According to PBE, a (100)-oriented monoclinic Ga2O3 surface (film thickness 17.9 Å) (remark: doubtful: it includes the strain energy of another functional's geometry) has an E_surf of 0.42 J m⁻².

At the PET-OMat-S (machine-learned potential) level, a (001)-oriented monoclinic ZrHfO4 surface (space group #14) (film thickness 10.8 Å) shows an E_surf of 1.29 J m⁻².

According to LDA, a (11-20)-oriented rhombohedral Bi surface (film thickness 11.5 Å) (remark: doubtful: it includes the strain energy of another functional's geometry) has an E_surf of 0.49 J m⁻². As measured, Bi (phase not stated) has a mean surface energy of 0.55 J/m² (523 K).

According to PBE, the (010) surface of Li2TaNbO6 (space group Amm2) (13.1 Å film) (remark: doubtful: it includes the strain energy of another functional's geometry) has an E_surf of 0.14 J m⁻².

At the PBEsol level, a (110)-oriented B2 CsI surface (film thickness 9.6 Å) shows an E_surf of 0.13 J m⁻².

At the LDA level, a (11-20)-oriented rhombohedral AlGaSb2 surface (space group #160) (film thickness 8.6 Å) shows an E_surf of 0.67 J m⁻².

At the LDA level, a (010)-oriented orthorhombic NbTaN2 surface (space group #44) (film thickness 8.6 Å) shows an E_surf of 3.75 J m⁻².

According to PBE, a (110)-oriented orthorhombic Sn4Pt surface (space group #68) (film thickness 8.5 Å) has an E_surf of 0.53 J m⁻².